adsorbate-free Mo(110), C atom (bonded to 3 H and C; one of 4 alike) of intact adsorbed Hf(NEtMe)4, coverage 0.65 × 10¹⁴ cm⁻²
functional: PBEsol ΔSCF on r²SCAN+rVV10 geometries
remark: its lab check passed, but had no case like this; a charge-transfer final state, so the main line may lie higher
BE(C 1s) relative to the Fermi edge with single-line experimental calibration: 285.36 eV

dissociation of adsorbed HCHO into CH2* and O* on Ru(0001) bearing 1.3 hexafluoroacetylacetonate per nm², 1.59 nm² cell, hfac: hexafluoroacetylacetonate
functional: rev-vdW-DF2
remark: this method missed its lab check on clean surfaces' barriers; the clean surface's cell may differ in width
transition-state destabilization relative to the clean surface, both energies referenced to the gas (positive = less stable): -0.01 eV